Calculated properties

formula & symmetry & theory & K_0 [GPa] \\
\hline
NiMg7O8 & P4/mmm, no. 123 & r2SCAN+U & 171 \\